Calculated properties

amorphous phase of In-Ga-Zn-O with 4:2:3 cation stoichiometry, O atom (bonded to 1 In, 2 Ga and 1 Zn; to 1 In and 2 Ga without the defect; 3.68 Å from the defect) at interstitial H (charge -1; as a hydroxyl; nearest metals Ga at 2.4 Å, Zn at 2.6 Å, Zn at 2.8 Å, In at 2.9 Å and Ga at 3.0 Å)
functional: r2SCAN
remark: such values missed their lab check; a learned potential made the glass; metals trap two of the electrons, and in HSE06 such forms are almost never as stable as charge +1
electric quadrupole coupling constant C_Q of the O-17 nucleus: 2.53 MHz
asymmetry parameter of the nuclear quadrupole interaction: 0.81

C (Fd-3m), interstitial H, neutral, 1 unpaired electron, 1e20 defects/cm³
functional: PBEsol (partly with r2SCAN force constants) + T-matrix and Boltzmann transport
remark: the same calculation in r2SCAN missed its lab check; leaves out scattering by the defect's spin or reorientation; from a small supercell, whose images affect the defect strongly
phonon heat conductivity at a temperature of 200 K: 2630 W/mK
phonon heat conductivity at a temperature of 400 K: 858 W/mK
phonon heat conductivity at a temperature of 600 K: 609 W/mK

a-Si3N4 slab terminated by NH2 (4.3 nm⁻²) and NH (4.3 nm⁻²), reaction N-H* + MoOF4 → N-MoF4(OH)*, cell footprint 1.16 nm²
functional: HSE06-D3(BJ)//r2SCAN+rVV10
remark: r2SCAN+rVV10 missed its lab check on barriers; a higher saddle may lie on the way; an electron probably moves on adsorption; its edge-sharing tetrahedra may be unusually reactive; one patch of a glass that a learned potential made; the saddle may be that of another motion; the slab has a lower form
activation barrier from the adsorbed state: 1.43 eV

2H-MoSe2, interstitial Mg atom (Mg_i)
functional: HSE06
nearest-neighbor Mg-Se distance (charge state +2): 2.59 Å
nearest-neighbor Mg-Se distance (charge state 0): 2.59 Å

amorphous phase of In-Ga-Zn-O with 1:3:2 cation stoichiometry, O atom (bonded to 1 In, 1 Ga and 1 Zn; 2.89 Å from the defect) at interstitial H (charge +1; as a hydroxyl; nearest metals Zn at 2.5 Å, In at 2.5 Å, Ga at 2.5 Å, Zn at 2.6 Å and In at 2.7 Å)
functional: HSE06 on r2SCAN geometries
remark: such values missed their lab check; a learned potential made the glass
electric quadrupole coupling constant C_Q of the O-17 nucleus: 5.67 MHz

a free-standing (011) film of 10 cation layers cut from monoclinic (P21/c) Hf0.5Zr0.5O2, Hf and Zr in alternate planes, bare
functional: r2SCAN+rVV10
remark: not checked against measurements; the k-mesh can miss a band edge
electron affinity (EA) based on the bulk conduction band edge, averaged over the top and bottom surfaces: 2.05 eV

c-C(CHC)CCHCHCH/Ru(0001)
functional: rev-vdW-DF2
net charge of the adsorbed species by Bader analysis: -1.06 e
ΔWF on adsorption, 1.02 nm² per adsorbate: -0.70 eV
ω_max of the adsorbate (harmonic): 3092 1/cm

HfSiO4 (I41/amd), vacancy of Hf, charge -3, spin 1/2, about Cs symmetry, nucleus: Hf with 8 O at 2.08 to 2.30 Å, 4.23 Å from the atom with the most spin
functional: r2SCAN on HSE06 geometries
remark: this charge is never the stable one
Voronoi spin population of the atom: 0.000 electrons

Heusler LuNi2Sn (Fm-3m), r2SCAN structure
functional: LAK + Boltzmann transport with a constant mean free path
remark: not checked against measurements
Δρ⊥/ρ0 (orbital, averaged over three axes, Bλ = 100 T·nm): 1.3 %
Δρ⊥/ρ0 (orbital, averaged over three axes, Bλ = 1000 T·nm): 33 %
relative resistivity change from orbital motion in a longitudinal magnetic field, averaged over three axes at Bℓ = 100 T nm: 0.84 %
relative resistivity change from orbital motion in a longitudinal magnetic field, averaged over three axes at Bℓ = 1000 T nm: 16 %

the reaction Mo(NH2)I3* + H* → Mo(NH2)I2* + HI* on Mo/N-terminated β-Mo2N(001)
functional: optB88-vdW//rev-vdW-DF2
remark: this method puts whole depositions too far uphill; the program warned about an electronic state; close to its periodic image, so may depend on the cell's size
reaction energy at infinite separation of the adsorbed species: 1.85 eV

polar orthorhombic (Pca21) Hf0.5Zr0.5O2 with Ga on 6.25% of the cation sites, Sc on 6.25% of the cation sites and compensating vacancies on 3.12% of the O sites, stress-free, one quasi-random Hf14Zr14Ga2Sc2O62 cell, uniform polarization reversal through the tetragonal structure
functional: HSE06 on r2SCAN+rVV10 geometries
remark: a more distorted form of the stress-free polar phase is lower; includes an atom's hop to another site
calculated band gap (at the transition state): 5.26 eV

bare, unpassivated (-111) surface of the monoclinic polymorph of ZrO2, surface O atom (bonded to 3 Zr; 0.4 Å below the surface's top heavy atom; one of 6 alike)
functional: r2SCAN on r2SCAN+rVV10 geometries
Bader atomic charge q(O) in the electronic ground state: -1.32 e
Bader charge on O in the core-hole state, including the charge of the hole: -0.81 e

Mo(C6H6)(CO)3* dissociation into Mo(C6H6)(CO)2* and CO* on O-precovered Mo(110) (11.4 O/nm²), 1.75 nm² of surface per periodic cell
functional: harmonic transition-state theory on optB88-vdW//rev-vdW-DF2
remark: the same calculation in rev-vdW-DF2 missed its lab check on clean surfaces' barriers; the layer rearranges into a higher form than its reference, and a lower one may exist; the layer has a lower arrangement that the search missed
log10(k1/s⁻¹), forward step, T = 200 °C: 8.7
log10(k1/s⁻¹), forward step, T = 300 °C: 9.4
log10(k1/s⁻¹), forward step, T = 400 °C: 9.9
log10(k_rev/s⁻¹) at 300 °C, per site at unit coverages: 1.3

decomposition of adsorbed Ir(CH2CHCH2)3 to adsorbed Ir(CH2CHCH2)2 and adsorbed CH2CHCH2 on the Ir(211) surface
functional: r2SCAN+rVV10//rev-vdW-DF2
remark: the same calculation in rev-vdW-DF2 missed its lab check
forward barrier Ea,fwd, referenced to the adsorbed reactant: 0.23 eV
transition-state energy relative to the gas-phase reactant: -6.09 eV

bare TiN(100) surface, reaction [C4H9S]* + WF6 → F* + [C4H9S]WF5 at a full inhibitor layer of butanethiol (bound by BuSH → C4H9S* + ½ H2; 5.6 per nm²), 1.78 nm² slab cell, gas phase at 10 Pa
functional: transition-state theory on r2SCAN+rVV10
remark: not checked against measurements; from a constrained structure, not a true saddle; in the adsorbed product the ligand only bridges to the surface; its electronic state is in doubt; other bonds change too; the constraint may raise the top; the reference layer relaxed to a lower form; the top may be a constrained point on the way into the layer; with estimated vibrations
log10(net TOF / s⁻¹) at 250 °C, without competing reactions: -12.3
log10(net TOF / s⁻¹) at 400 °C, without competing reactions: -9.7
log10(net TOF / s⁻¹) at 550 °C, without competing reactions: -8.1

bare NiAl(110) surface, surface Ni atom (bonded to H, 6 Al and 4 Ni, and to Si of the adsorbate; level with the adsorbate-free surface's top heavy atom; one of 2 alike) beside intact adsorbed SiH3(NEt2), areal coverage of 1.08 per square nanometer
functional: RPBE ΔSCF on r2SCAN+rVV10 geometries
remark: its lab check passed, but had no case like this
EB(Ni 2p3/2) (EF = 0, calibrated to one experimental line): 853.37 eV
ΔBE(Ni 2p3/2) vs. the substrate peak: 0.50 eV

solid Zn2(C6H14NO)2(Et)2 (C6H14NO has SMILES CC([O-])CCN(C)C), molecular crystal, SG P-1, 2 f.u./primitive cell
functional: r2SCAN-D4//rev-vdW-DF2
remark: the same calculation in rev-vdW-DF2 missed its lab check on differences between like compounds; melting and decomposition are ignored; this method overstates metal-organics' vapor pressures, on average over tenfold; the volume may be wrong, to judge by measurements
common logarithm of the equilibrium vapor pressure in Pa at 25 °C: -3.0
common logarithm of the equilibrium vapor pressure in Pa at 125 °C: 2.3
common logarithm of the equilibrium vapor pressure in Pa at 175 °C: 4.0
common logarithm of the equilibrium vapor pressure in Pa at 225 °C: 5.4
T_subl at p_sat = 1 Torr: 393 K

otherwise H-terminated Si(001)-(2×1), reaction GaCl3(g) → GaCl2* + Cl* (dissociative adsorption) at the two atoms of one dimer (bare Si and bare Si), cell cross-section 2.36 nm² parallel to the surface
functional: rev-vdW-DF2//r2SCAN+rVV10
remark: not checked against measurements
product energy referenced to the separated reactants: -2.67 eV

dissociative electron capture by gaseous LaCl3(AsH3) to form the LaCl3⁻ anion and neutral AsH3
functional: ωB97M-V//ωB97X-D3(BJ)
remark: not checked against measurements
minimum energy thermochemically required for the reaction at 0 K: -0.80 eV

gaseous AlH(NEtMe2)⁻, doublet, in loosely held pieces, anion of: (ethyldimethylamine)hydridoaluminium
functional: ωB97X-D3(BJ)
remark: more diffuse functions might bind the anion more; the ion is at best metastable
Al partial atomic charge (Hirshfeld): -0.62 e
net Hirshfeld spin population at the Al site: 0.88

amorphous InGaZnO4 generated with a cooling rate of 270 K/ps, O atom (bonded to 2 Ga and 2 Zn at 1.84 to 2.33 Å), pristine, quenched model 6
functional: HSE06 on r2SCAN geometries
remark: such values missed their lab check; a learned potential made the glass
electric quadrupole coupling constant C_Q of the O-17 nucleus: 3.09 MHz

4H-SiC, C-site vacancy paired with a F substitutional on C (V_C–F_C), lowest-energy configuration for each charge state
functional: HSE06
remark: its two charges lie on unlike sites or axes; not checked against measurements
(0/+) charge transition level above the VBM: 2.22 eV
pressure coefficient of ε(+1/0) − EV: 7 meV/GPa
d[EC − ε(+1/0)]/dP: -5 meV/GPa

isolated system of one neutral niobium atom and one neutral antimony atom, lowest-energy state found, ratio of the interatomic potential to the unscreened nuclear repulsion
functional: scalar-relativistic r2SCAN
remark: not checked against measurements
screening function at r = 1.4 Å: 0.00233
screening function at r = 1.5 Å: 0.00164
screening function at r = 1.6 Å: 0.00113
screening function at r = 1.8 Å: 0.000474
screening function at r = 2 Å: 9.3e-05
screening function at r = 2.2 Å: -0.000107

amorphous In-Ga-Zn oxide (In:Ga:Zn = 10:1:1), Ga atom (with a share of the trapped electrons; neighbours O at 1.82, 1.89 and 1.89 Å; nearest metal In at 3.05 Å; 1.81 Å from the defect) at an O vacancy (charge 0; the missing O was bonded to 2 In and 1 Ga; nearest metals Ga at 1.8 Å, In at 2.1 Å, In at 2.6 Å, In at 3.1 Å and In at 3.2 Å)
functional: r2SCAN ΔSCF
remark: not checked against measurements; a learned potential made the glass; it may ionize in a larger cell
ΔBE(Ga 2p) relative to the Ga mean in the defect-free film: -0.77 eV

amorphous In-Ga oxide (In:Ga = 1:1), O atom (bonded to 1 In and 2 Ga; 3.31 Å from the defect) at an O vacancy holding one H (charge +1; as H on metal; the missing O was bonded to 3 In; nearest metals In at 2.0 Å, In at 2.2 Å, In at 2.5 Å, Ga at 3.4 Å and In at 3.4 Å)
functional: r2SCAN
remark: not checked against measurements; a learned potential made the glass; without the cell's charged background, about 0.2 eV higher per unit of positive charge; with the core hole its sign may differ
O 1s XPS binding energy shift (initial-state approximation) referenced to the mean of all O sites in the defect-free film: 0.24 eV
initial-state ΔBE(O 1s) vs. the same atom without the defect: 0.16 eV

third transition state in the aqueous cleavage of the Si-O bond of Si(OH)3-OSi(OH)3 (a cluster model of SiO2) by water (helped by H2SO4), 3 further explicit waters, etchant at 1 mol/L, its parts already together, associative path; at this point: Si-O breaks and H transfer
functional: B3LYP-D4/C-PCM
silicon–oxygen separation along the bond to the leaving group: 2.254 Å
imaginary frequency magnitude: 146 1/cm

solid C10H24Cl2N6Si (SMILES CN(C)C(=N[Si](Cl)(Cl)N=C(N(C)C)N(C)C)N(C)C), hypothetical molecular crystal, P21/c, primitive cell containing 4 f.u., structure prototype: the Ge analog
functional: r2SCAN-D4//rev-vdW-DF2
remark: the same calculation in rev-vdW-DF2 missed its lab check on differences between like compounds
E_sub (no ZPE or thermal corrections): 126.1 kJ mol⁻¹
ΔH_sub(298 K) estimated as ΔE_static − 2RT: 121.2 kJ mol⁻¹
D4 dispersion contribution to the static sublimation energy: 73.9 kJ mol⁻¹

Lu-doped tetragonal (P42/nmc) Hf0.5Zr0.5O2 with Lu on 12.5% of cation sites and compensating vacancies on 3.12% of O sites, cell and ions relaxed to zero stress, single Hf14Zr14Lu4O62 SQS cell
functional: r2SCAN+rVV10
V per cation: 33.34 Å3

α-cristobalite SiO2(101) with 4.9 single silanols per nm², ordered monolayer of the aminosilane C14H16F17NSi (O-H* + R-SiMe2(NMe2) → O-SiMe2R* + HNMe2, R = 1H,1H,2H,2H-perfluorodecyl), 2.45 molecules per nm², 2 per cell
functional: optB88-vdW on rev-vdW-DF2 geometries
remark: not checked against measurements
per-molecule reaction energy ΔEr (from the uncoated surface and gaseous reactant, ΔEr < 0 favorable): -1.95 eV

second transition state in the aqueous cleavage of the In-O bond of In(OH)2(H2O)-OSn(OH)3 (a cluster model of an oxide of In, Ga, Zn or Sn, such as IGZO or ITO) by HF2⁻, 3 further explicit waters, etchant at 1 mol/L, a path on which the metal first binds the new group; at this point: In-F forms
functional: B3LYP-D4/C-PCM
indium–oxygen separation along the bond to the leaving group: 2.160 Å
imaginary frequency magnitude: 107 1/cm
length of the forming In–F bond: 2.856 Å
angle between the incoming and leaving groups at the reaction center: 87 degrees

gaseous RhF(OH)⁺, cation of: fluoro(hydroxo)rhodium
functional: ωB97M-V//ωB97X-D3(BJ)
spin multiplicity of the ground state: 3

beta-Ga2O3 (C2/m, monoclinic), O self-interstitial paired with the O self-interstitial (O_i–O_i), charge -1, spin 1/2, about Ci symmetry, nucleus: Ga with 6 O at 1.94 to 2.11 Å, 4.26 Å from the atom with the most spin, mean of 2 alike
functional: PBEsol on HSE06 geometries
remark: this charge is never the stable one; the isotropic part lacks core polarization
gallium-69 contact hyperfine constant: 11.4 MHz
Ga-69 dipolar hyperfine constant A_dip (A∥ = A_iso + 2A_dip): 1.98 MHz